Simulation summary

Calculations on the aqueous oxidation of the Si-Si bond of SiH-Si under the dimer of a nine-atom cage cut from Si(100) and capped with H (a cluster model of silicon) by peracetic acid (with 3 extra water molecules treated explicitly, 1 mol L⁻¹ etchant, oxidation via a multistep mechanism) with PBE0-D3(BJ)/SMD//B3LYP-D4 (remark: this method missed its lab check; no saddle was found, so a constrained structure stands in for it) yield a Gibbs energy of the first transition state relative to the separated reactants (Si-O forms, 25 °C) of 84.5 kJ/mol.
Calculations on the reaction W(CO)6 → W(CO)5* + CO* (dissociative adsorption) on uncovered Nb(110) surface (in-plane supercell area 1.23 nm²) with r2SCAN+rVV10 (remark: the saddle covers only a later part of the step; the saddle may be that of another motion) yield a Bader charge of the reacting Nb atom at the transition state of 0.65 e, a Bader charge of the reacting W atom at the transition state of 1.44 e and a Bader charge of the reacting C atom at the transition state of -0.36 e.
With DD-r2SCAN, we obtain for interstitial H in zinc-blende GaP [F-43m] (net spin 1 μB at charge 0 and 0 μB at charge -1, in a metastable form at charge -1) (remark: one charge is never the lowest (negative U); from an extrapolated curve; such barriers missed their lab check, and real ones can be far lower) a classical capture barrier from the configuration-coordinate curves (electron capture at charge 0) of 0.25 eV.
With r2SCAN with HSE06 band edges, we obtain for a substitutional Sr impurity at the Al site (SrAl) in monoclinic scandium aluminum nitride (ScAl7N8) [Cm] (chemically ordered alloy, 2a site, 4 N neighbors, mean bond length 1.91 Å) (remark: a further charge may be stable; this method missed its lab check) a highest stable charge of 0.00 e and a lowest stable charge of -1 e.
Calculations on the protonolysis reaction MoHCl4(g) + H2(g) → MoH2Cl3(g) + HCl(g) with CCSD(T)//ωB97X-D3(BJ) (remark: the same calculation in ωB97M-V missed its lab check on activation energies; a lower saddle may exist; its basis overbinds saddles with such heavy atoms, so the barrier is probably too low) yield an activation enthalpy at 298 K (from separated reactants, doublet path) of 90.0 kJ/mol.
With r2SCAN on HSE06 geometries, we obtain for a substitutional Y impurity at the Al site complexed with a substitutional B impurity at the Al site (YAl–BAl) in aluminum nitride (AlN) (charge +1, spin 1/2, about Cs symmetry, nucleus: Al with 4 N at 1.85 to 1.91 Å, 1.91 Å from the atom with the most spin, mean of 2 alike) a net spin on the atom (in its Voronoi cell) of -0.002 electrons.
Calculations on vacancy-mediated migration of Ir in hexagonal palladium silicide (Pd2Si) [P-62m] (substitutional on the Pd site, paired with V_Pd) with r²SCAN (remark: not checked against measurements) yield a solute-vacancy binding energy (positive if they attract) of 0.14 eV.
Calculations on an O atom (bonded to 3 Ga; 3.03 Å from the defect) at an O vacancy (charge 0; the missing O was bonded to 3 Ga; nearest metals Ga at 1.5 Å, Ga at 1.8 Å, Ga at 2.4 Å, Zn at 3.2 Å and Ga at 3.5 Å) in amorphous Ga-Zn oxide (Ga:Zn = 5:1) with r²SCAN (remark: not checked against measurements; a learned potential made the glass; with the core hole its sign may differ) yield an initial-state O 1s binding-energy shift (relative to its element's mean in the defect-free film) of 0.19 eV and an initial-state O 1s binding-energy shift (relative to the same atom without the defect) of -0.21 eV.
Calculations on monoclinic (P21/c) ZrO2 (clamped to the polar phase's (011) plane at +1% biaxial strain, in its own lowest orientation) with PBEsol (remark: not checked against measurements) yield an energy relative to the polar Pca21 film of 58.3 meV per formula unit.
With PBEsol, we obtain for the band of the symmetric N-H stretch of weakly hydrogen-bonded NH2 bonded to Hf and Si (the higher in wavenumber of 2 such; one mode per cell) at the reacting site after the step N-HfCl2(NH2)* + NH3 → N-HfCl(NH2)2* + HCl (earlier: HfCl4 binds at N-H and loses Cl as HCl, then NH3 replaces the grafted group's Cl with NH2, releasing HCl) on β-Si3N4(0001) with 6.0 NH2/nm² and 6.0 NH/nm² (1.5 nm² per periodic cell) (remark: such values missed their lab check in r2SCAN+rVV10; the product may have lower forms) a harmonic wavenumber of 3399 cm-1.
Calculations on the reaction C=C + HBr → C(Br)-CH of one molecule with one C=C bond in hydrogenated amorphous carbon (a-C:H) with 36% H (modelled as C96H54) (at one 1.34 Å bond picked for a low transition state, with the attacked C bonded to 3 C, and the double bond's other C to 1 H and 2 C at angles of 119° and 126° to the bond) with PBE0-D3(BJ) on r2SCAN+rVV10 geometries (remark: barely checked against measurements; the glass is a bond-switching model; probably about 0.2 eV too low, to judge by coupled cluster on molecules) yield a transition-state energy (relative to the free gas and the empty glass) of 0.61 eV.
Calculations on a S interstitial defect (S_{i}) in orthorhombic zirconium silicide (ZrSi2) [Cmcm] (ground-state configuration, S substitutes on the Si sublattice and kicks the Si atom out, 3 Si + 4 Zr nearest neighbours, Si atoms displaced from ideal positions) with r²SCAN yield a shortest S-Si distance of 2.42 Å, a shortest S-Zr distance of 2.66 Å and a distance of S from the nearest ideal Si site (a vacated one) of 0.42 Å.
Calculations on isolated Mo(ads) at step B (triangular microfacet) of Ti(0001) with PBEsol (remark: the adatom is metastable, as it's lower once it enters or rearranges the surface; the program warned about an electronic state) yield an energy at the step's foot relative to the terrace of -1.147 eV.
Calculations on interstitial C in Ti2AlN [P63/mmc] (most stable site, C takes a site of N and pushes that atom out, C next to 6 Ti, host N displaced off the lattice sites) with r²SCAN yield a Bader charge of C of -2.02 e and a Bader volume of C of 12.6 Å³.
Calculations on the product complex of the gas-phase abstraction Rh(C2H4)2(acac) + O → Rh(CH3C(O)CHC(CH2)O)(C2H4)2 + OH (triplet; acac: acetylacetonate) with r2SCAN-D4//ωB97X-D3(BJ) (remark: not checked against measurements) yield an enthalpy at 298 K relative to the separated reactants of -197.4 kJ/mol.
Calculations on an O atom (neighbours Zn at 1.92 Å (which has 4 O), Zn at 1.93 Å (4 O), In at 2.25 Å (5 O), In at 2.58 Å (6 O)) in a-InZnO (In:Zn = 1:2) (pristine, quenched model 4, 1 eV broadening, energies calibrated against the measured ZnO peak) with r2SCAN with a full core hole (remark: such values missed their lab check; a learned potential made the glass) yield an onset of the O K-edge absorption (where the cross-section reaches 0.25 Mb) of 531.11 eV, a centroid of the O K-edge absorption (over 528 to 548 eV) of 538.55 eV, a peak energy of the O K-edge absorption (1st of 3 peaks) of 534.6 eV, a peak energy of the O K-edge absorption (2nd of 3 peaks) of 539.6 eV and a peak energy of the O K-edge absorption (3rd of 3 peaks) of 545.4 eV.